monoclinic hafnium oxide [P21/c], H interstitial adjacent to the N interstitial, μ_tot(q = +2) = 0 μB, μ_tot(q = +1) = 1 μB, q = +2 in a metastable atomic configuration
functional: HISS
remark: one charge is never the lowest (negative U); one vibration describes it poorly; from an extrapolated curve; such values missed their lab check
mean number of phonons emitted (Huang–Rhys factor) on relaxing in charge state +1 from the charge +2 geometry: 140

alpha-quartz silica, Pt-on-Si substitution, spin magnetic moments of 2 and 1 μB in charge states 0 and -1, respectively
functional: r²SCAN
remark: one vibration describes it poorly; such values missed their lab check
mean number of phonons emitted (Huang–Rhys factor) on relaxing in charge state 0 from the charge -1 geometry: 39
effective vibrational quantum ħΩ at charge 0 along the generalized coordinate Q between charge states 0 and -1: 17 meV
mean number of phonons emitted (Huang–Rhys factor) on relaxing in charge state -1 from the charge 0 geometry: 34
effective vibrational quantum ħΩ at charge -1 along the generalized coordinate Q between charge states 0 and -1: 21 meV
spectral width of the emission at T = 0 K (e⁻ capture, initial q = 0): 0.50 eV
emission FWHM at 0 K for hole capture in charge state -1: 0.51 eV

β-Si3N4 [P63/m], interstitial O, net spin 1 μB at charge -1 and 0 μB at charge -2
functional: HSE06
remark: one charge is never the lowest (negative U); one vibration describes it poorly; such values missed their lab check
mean number of phonons emitted (Huang–Rhys factor) on relaxing in charge state -1 from the charge -2 geometry: 30
effective vibrational quantum ħΩ at charge -1 along the generalized coordinate Q between charge states -1 and -2: 38 meV
mean number of phonons emitted (Huang–Rhys factor) on relaxing in charge state -2 from the charge -1 geometry: 48
effective vibrational quantum ħΩ at charge -2 along the generalized coordinate Q between charge states -1 and -2: 42 meV
spectral width of the emission at T = 0 K (e⁻ capture, initial q = -1): 0.48 eV

magnesium oxide, S-on-O substitution, spin magnetic moments of 0 and 1 μB in charge states +2 and +1, respectively
functional: DD-r2SCAN
remark: a lower electronic state was found; one vibration describes it poorly; such values missed their lab check
mean number of phonons emitted (Huang–Rhys factor) on relaxing in charge state +2 from the charge +1 geometry: 27
effective vibrational quantum ħΩ at charge +2 along the generalized coordinate Q between charge states +2 and +1: 76 meV
mean number of phonons emitted (Huang–Rhys factor) on relaxing in charge state +1 from the charge +2 geometry: 98
effective vibrational quantum ħΩ at charge +1 along the generalized coordinate Q between charge states +2 and +1: 35 meV
spectral width of the emission at T = 0 K (e⁻ capture, initial q = +2): 0.90 eV

silicon, substitutional C adjacent to the Cu interstitial, μ_tot(q = 0) = 1 μB, μ_tot(q = -1) = 0 μB, q = 0 in a metastable atomic configuration
functional: DD-r2SCAN
remark: one charge is never the lowest (negative U); the pair isn't bound at some charges; one vibration describes it poorly; such values missed their lab check
mean number of phonons emitted (Huang–Rhys factor) on relaxing in charge state 0 from the charge -1 geometry: 38
effective vibrational quantum ħΩ at charge 0 along the generalized coordinate Q between charge states 0 and -1: 10 meV
mean number of phonons emitted (Huang–Rhys factor) on relaxing in charge state -1 from the charge 0 geometry: 30
effective vibrational quantum ħΩ at charge -1 along the generalized coordinate Q between charge states 0 and -1: 11 meV
emission FWHM at 0 K for hole capture in charge state -1: 0.08 eV

alpha-alumina [R-3c], Os-on-Al substitution, spin magnetic moments of 1 and 0 μB in charge states -2 and -3, respectively
functional: HISS
remark: one charge is never the lowest (negative U); a lower electronic state was found; one vibration describes it poorly; such values missed their lab check
mean number of phonons emitted (Huang–Rhys factor) on relaxing in charge state -2 from the charge -3 geometry: 69
effective vibrational quantum ħΩ at charge -2 along the generalized coordinate Q between charge states -2 and -3: 40 meV
mean number of phonons emitted (Huang–Rhys factor) on relaxing in charge state -3 from the charge -2 geometry: 60
effective vibrational quantum ħΩ at charge -3 along the generalized coordinate Q between charge states -2 and -3: 49 meV

gallium nitride, vacant N site adjacent to the H interstitial, spin magnetic moments of 0 and 1 μB in charge states +2 and +1, respectively
functional: r²SCAN
remark: one charge is never the lowest (negative U); one vibration describes it poorly; such values missed their lab check
mean number of phonons emitted (Huang–Rhys factor) on relaxing in charge state +2 from the charge +1 geometry: 33
effective vibrational quantum ħΩ at charge +2 along the generalized coordinate Q between charge states +2 and +1: 33 meV
effective vibrational quantum ħΩ at charge +1 along the generalized coordinate Q between charge states +2 and +1: 40 meV
emission FWHM at 0 K for hole capture in charge state +1: 0.46 eV

4H-silicon carbide, B interstitial, μ_tot(q = +3) = 0 μB, μ_tot(q = +2) = 1 μB, q = +2 in a metastable atomic configuration
functional: HSE06
remark: one vibration describes it poorly; from an extrapolated curve; such values missed their lab check
mean number of phonons emitted (Huang–Rhys factor) on relaxing in charge state +2 from the charge +3 geometry: 25

InGaZnO4 [P2/m], Sn on Ga's site next to a vacancy of O, with its cations ordered, on the O site with 1 Ga + 3 In neighbours at a mean 2.15 Å, net spin 0 μB at charge +3 and 1 μB at charge +2, in a metastable form at charge +2
functional: HSE06
remark: one charge is never the lowest (negative U); the pair isn't bound at some charges; one vibration describes it poorly; such values missed their lab check
mean number of phonons emitted (Huang–Rhys factor) on relaxing in charge state +3 from the charge +2 geometry: 76
effective vibrational quantum ħΩ at charge +3 along the generalized coordinate Q between charge states +3 and +2: 17 meV
effective vibrational quantum ħΩ at charge +2 along the generalized coordinate Q between charge states +3 and +2: 21 meV